First-principles data

When Gd-substituted polar orthorhombic Hf0.5Zr0.5O2 with Gd on 6.25% of cation sites and 1.56% of the O sites vacant to compensate it (no applied stress, one quasirandom Hf15Zr15Gd2O63 supercell, single-domain homogeneous reversal, Pbcm-mediated, O crossing from one side of the cation planes to the other) is calculated with GGA-PBEsol (remark: the same calculation in r2SCAN+rVV10 missed its lab check; real films switch at far lower fields), the intrinsic coercive field from the path's steepest slope (forward) is 17.4 MV/cm and the intrinsic coercive field from the path's steepest slope (backward) is 16.5 MV/cm.